Calculated properties

When the (001) α-Cu3V2O8 surface (t_film = 12.1 Å) is calculated with DFT-PBEsol, the density of states within about 0.2 eV of the Fermi level is 0.387 states/eV per atom, the spin polarisation near the Fermi level is -72.79 % and the largest spin moment on one atom is 0.477 μB. We ran DFT-HSE06 on CaGa3Al [I4mm] and found that its density of states within about 0.2 eV of the Fermi level is 0.164 states/eV per atom. When the (001) MnPt6Ni5 surface [P2/m] (t_film = 6.5 Å) is calculated with DFT-HSE06, the density of states within about 0.2 eV of the Fermi level is 0.306 states/eV per atom, the spin polarisation near the Fermi level is -9.31 % and the largest spin moment on one atom is 4.190 μB. When the (100) surface of Y2ZrSb3 [I4/mmm] (8.5 Å film) is calculated with DFT-r2SCAN, the density of states within about 0.2 eV of the Fermi level is 0.433 states/eV per atom. We ran DFT-r2SCAN on a (110) slab of Ta5Mo4Co (thickness ~9 Å, Ni replacing the outermost Co atoms) and found that its density of states within about 0.2 eV of the Fermi level is 0.723 states/eV per atom. We ran DFT-PBEsol on a (101) slab of RhAu4 (slab thickness ca. 10 Å, Miller indices {531} in the underlying cubic lattice, Pt substitution at the outermost Au positions) (remark: doubtful) and found that its density of states within about 0.2 eV of the Fermi level is 1.067 states/eV per atom. When the (111) Y6In2N surface [Fm-3m] (t_film = 22.1 Å) is calculated with vdW-DF2, the density of states within about 0.2 eV of the Fermi level is 0.919 states/eV per atom. We ran DFT-r2SCAN on the (101) RhGa4 surface [P-421c] (t_film = 7.9 Å) (remark: doubtful) and found that its density of states within about 0.2 eV of the Fermi level is 0.223 states/eV per atom.